* tetragonal STO (space group I4/mcm), ε_[100] = +2%, uniaxial: GGA-PBEsol strain energy E_s 3.833 meV per atom, uniaxial stress σ (positive in tension) 5.250 GPa
* CaYNO (space group P4/mmm): HSE formation enthalpy -2.41 eV per atom
* Ga5AlN4P2 (space group P3m1): r²SCAN DOS within ~0.4 eV of E_F 0.049 states/eV per atom
* YIn (space group Cmcm): HSE (remark: doubtful: it relaxed to a cell whose proportions differ from the given one's by over 8%) computed VBM–CBM gap 0.00 eV
* BaMgPt2In (space group F222): HISS+SOC DOS within ~0.4 eV of E_F 0.403 states/eV per atom
* MgIrAgIn (space group F-43m): MS-B86bl DOS within ~0.2 eV of E_F 0.392 states/eV per atom, average Fermi velocity 8.038 10⁵ m/s
* CsAuO2 (space group C2/m): RS-DDH absorption edge at α = 10 μm⁻¹ 5.090 eV, 589 nm reflectivity 11.38 %, refractive index at 589 nm 2.018, k at 589 nm 0.000, refractive index at 193 nm 1.845, k at 193 nm 1.300
* dihafnium sulfide (Hf2S) (space group P6_3/mmc), (10-10)-plane biaxial strain: +1.2%: HSE12s+SOC strain energy E_s 5.109 meV per atom, avg. in-plane stress (+ = tension) 3.437 GPa